Simulation summary

1. BaZn₅ (space group Cmcm), point defect Au_Zn (site 2 of 3), 1 out of 20: r²SCAN ΔE_sub -0.51 eV
2. TaN (space group I41md), (110) surface, 13.3 Å film: HISS+SOC electron affinity (EA) 2.31 eV
3. (112̄0) Sc₂SbSe surface (space group P6̄m2), 7.9 Å slab: r²SCAN DOS within ~0.2 eV of E_F 0.650 states/eV per atom
4. Ti₃RhZn₂ (space group P4mm), neutral point defect V_Ti (next to 9 Ti and 5 Zn), 24-atom supercell, referenced to the pure elements: HSE06 (remark: doubtful: it includes the strain energy of another functional's geometry) formation energy 3.03 eV
5. V₄MoRh₅ (space group P4/mmm), point defect Ti_V (site 1 of 2), 12.5% Ti doping: PBEsol DOS within ~0.4 eV of E_F 1.032 states/eV per atom
6. Nb₂Sn₃S₆Se₄ (space group Cm), 2D sheet, 2L: r2SCAN+D3(BJ) (remark: doubtful) IP 5.66 eV
7. Ca6ZnAl (space group C2/m), neutral Zn vacancy, 32-atom cell, from the pure elements: PBEsol formation energy 0.90 eV
8. 1T-PdTe₂, point defect Be_Pd, 1 out of 9: r2SCAN+SOC (remark: doubtful: it includes the strain energy of another functional's geometry) ΔE_sub 1.15 eV